crystal & case & theory & remark & initial-state chemical shift of the Zn 1s binding energy from its mean in the defect-free film [eV] & initial-state chemical shift of the Zn 1s XPS binding energy from the same atom's defect-free value [eV] \\
\hline
a-InGaZnO4 (cooling rate 270 K/ps) & Zn atom (bonded to 5 O; 2.33 Å from the defect) at interstitial H (charge +1; as a hydroxyl; nearest metals Zn at 2.3 Å, In at 2.6 Å, Ga at 2.6 Å, Zn at 2.7 Å and In at 3.0 Å) & r2SCAN meta-GGA & not checked against measurements; a learned potential made the glass; without the cell's charged background, about 0.2 eV higher per unit of positive charge; with the core hole its sign may differ & -0.26 & 0.10 \\
In-Ga-Zn oxide (amorphous, 1:1:2 metal atomic ratio) & Zn atom (bonded to 4 O; to 5 O without the defect; 2.36 Å from the defect) at an O vacancy holding two H (charge 0; as two H on metals; the missing O was bonded to 1 In, 1 Ga and 2 Zn; nearest metals In at 1.9 Å, Zn at 2.4 Å, Zn at 2.4 Å, Ga at 2.7 Å and Zn at 3.4 Å) & r2SCAN meta-GGA & not checked against measurements; a learned potential made the glass; includes a lasting rearrangement of the glass; with the core hole its sign may differ & 0.14 & -0.07 \\